Simulation summary

Formula & Symmetry & System & Functional & Remark & Result \\
\hline
elementary step CHCHCHCCCH* → CHCHCHCC* + CH* over the Si termination of hexagonal MoSi$_{2}$(10-11) & - & - & r²SCAN+rVV10//rev-vdW-DF2 & the same calculation in rev-vdW-DF2 missed its lab check & reaction barrier measured from the adsorbed reactant 1.52 eV \\
ZnO & - & substitutional Sn impurity at the Zn site, direction-averaged, q = +2, n$_{def}$ = 1e20 cm⁻³, carrier-phonon scattering not included & HSE06 (partly with r²SCAN force constants) + T-matrix and Boltzmann transport & the same calculation in r2SCAN missed its lab check on dopants that give free carriers; the defect's scattering is probably a little low; the change in the bonds probably reaches beyond the atoms calculated & LTC at 300 K with the defect modelled solely by changes in interatomic force constants 42.1 W/(m K) \\
Si(CH$_{3}$)$_{2}$(OH)–CH$_{3}$ + H$_{3}$O⁺(aq) (Si–C acid hydrolysis, low-k OSG cluster model) & - & with 3 extra water molecules treated explicitly, 1 mol L⁻¹ etchant, via a dissociative pathway & ωB97M-V/SMD//B3LYP-D4 & this method missed its lab check; probably too high, as the hydronium must stay beside the bond & Gibbs energy change ΔG for forming the prereaction complex from the separated reactants at 25 °C 29.7 kJ mol⁻¹; Gibbs energy of the first transition state relative to the separated reactants (Si-C breaks and 2 H transfers, 25 °C) 159.4 kJ/mol; Gibbs energy of the first intermediate relative to the separated reactants (with the bond broken and nothing in its place, 25 °C) 113.4 kJ/mol; free energy of INT2 (bond broken, no replacement group bound) with respect to the isolated reactants at 25 °C 115.3 kJ mol⁻¹; Gibbs free energy of the product complex relative to the separated reactants at 25 °C -64.9 kJ mol⁻¹ \\
monoclinic (P21/c) Hf0.5Zr0.5O2 with La on 6.25% of the cation sites, Ge on 3.12% of the cation sites and compensating vacancies on 1.56% of the O sites & - & stress-free, one quasi-random Zr15Hf14La2GeO63 cell & HSE & not checked against measurements & mean electronic dielectric constant 4.36 \\
vacancy-compensated Zn-doped Pca2₁ Hf$_{0.5}$Zr$_{0.5}$O$_{2}$, Zn on 3.12% of cation sites and vacancies on 1.56% of O sites & - & (001)-oriented film at 0% biaxial strain, single Zr$_{16}$Hf$_{15}$ZnO$_{63}$ special quasirandom structure & DFT-LDA & not checked against measurements & average clamped static dielectric constant 23.0; out-of-plane static relative permittivity of the film, strain-clamped 24.3; mean electronic dielectric constant 5.29; κ along the long axis a (static, fixed strain) 20.0; clamped static relative permittivity along b 24.7; static dielectric constant along the polar c axis at fixed strain 24.3 \\
reaction HfI* + H* → Hf* + HI* on Si-terminated HfSi(210) (axes b < c < a) & - & - & harmonic transition-state theory on optB88-vdW//rev-vdW-DF2 & the same calculation in rev-vdW-DF2 missed its lab check on barriers; only an estimate, as no saddle converged & log10 of the forward rate coefficient in s⁻¹ per surface site at 200 °C, for unit coverages of the reactants -15.1; log10 of the forward rate coefficient in s⁻¹ per surface site at 300 °C, for unit coverages of the reactants -10.1; log10 of the forward rate coefficient in s⁻¹ per surface site at 400 °C, for unit coverages of the reactants -6.6; log10 of the reverse rate constant in s⁻¹ at 300 °C, per site at unit coverages 9.4 \\
t-HfO$_{2}$ (112) slab in vacuum (P42/nmc, 8 cation layers) & - & Miller indices referred to a 3.6 × 3.6 × 5.2 Å cell, 1 NH$_{3}$ adsorbed per 36 Å² surface cell on each side & r²SCAN+rVV10 & not checked against measurements; it may have no barrier to the lower form; only metastable & cation layer 1–2 spacing (surface layer = 1, avg. of both sides) 1.651 Å; cation layer 2–3 spacing (surface layer = 1, avg. of both sides) 1.876 Å; cation layer 3–4 spacing (surface layer = 1, avg. of both sides) 1.807 Å; cation layer 4–5 spacing (surface layer = 1, avg. of both sides) 1.804 Å \\
W$_{2}$N & I4$_{1}$/amd, no. 141 & neutral W-site vacancy & PBEsol on r²SCAN geometries & not checked against measurements; may be off by 1 eV or more, as the host rearranges round the W vacancy; the host's order may not be its lowest; two searches gave different forms of the vacancy; the vacancy reconstructs & E$_{f}$ (bulk W reference) -2.11 eV \\
EtI adsorbed on β-Si3N4(0001) with 6.0 NH2 and 6.0 NH per nm² & - & undissociated, 0.67 molecules/nm² & RPBE-D3//r²SCAN+rVV10 & not checked against measurements & adsorption energy (negative if bound) -0.47 eV \\
gaseous WF2 & - & name: tungsten difluoride & PBE0-D3(BJ)//ωB97X-D3(BJ) & not checked against measurements; a ground state's spin is unsure & vertical ionization energy 8.48 eV; AIE 8.36 eV; electron affinity at the fixed neutral geometry 1.08 eV; electron affinity E(optimized neutral) − E(optimized anion) 1.06 eV; E(neutral) − E(anion) at the anion's equilibrium geometry 1.51 eV \\
gaseous TaF4(NHtBu) & - & name: (tert-butylamido)tetrafluorotantalum & ωB97X-D3(BJ) & - & Hirshfeld charge q(Ta) 0.92 e; least positive fluorine partial atomic charge (Hirshfeld) -0.23 e; most positive Hirshfeld charge on a single F atom -0.22 e; Hirshfeld charge on the tert-butylamido ligand -0.01 e \\
clean 2×1-reconstructed Si(001) surface & - & band of the rock of SiH2 bonded to two Ge (one mode per cell) at the reacting site after the step SiH2(g) → SiH2* (at neighbouring atoms of two dimers in one row (bare Ge and bare Ge)), cell area 2.4 nm² & r²SCAN+rVV10 & the product may have lower forms & harmonic frequency 401 cm^-1; harmonic wavenumber ν̃ of the deuterated analogue (D instead of H) 314 cm^-1 \\
gas-phase ion-pair formation e⁻ + InMeF(dmp) → InMeF⁻ + dmp⁺ (rearranged) + e⁻ & - & dmp: 3-dimethylaminopropyl & r²SCAN-D4//ωB97X-D3(BJ) & not checked against measurements & thermodynamic threshold energy at 0 K 6.37 eV \\
Ge(100)-(2×1), with one OH and one H on each dimer, and every OH on the same side of the row & - & band of the rock of CH3 bonded to Si (mixed with the antisymmetric Si-C stretch of CH3 bonded to Si; the 2nd highest in wavenumber of 3 such; 2 modes per cell) at the reacting site after the step O-H* + SiMe3(NMe2) → O-SiMe3* + HNMe2, 1.3 nm² cell & GGA-PBEsol & the product may have lower forms & intensity-weighted mean harmonic frequency 734 cm^-1 \\
gaseous W(O)H⁻ & - & triplet, anion of: hydridooxotungsten & B2GP-PLYP-D3(BJ)//ωB97X-D3(BJ) & spin-contaminated & quintet-state electronic energy with respect to the triplet state 0.35 eV \\
gaseous HfBr(NMe2) & - & name: bromo(dimethylamido)hafnium & CCSD(T)//ωB97X-D3(BJ) & not checked against measurements; spin-contaminated & E(neutral) − E(anion) at the anion's equilibrium geometry 0.89 eV \\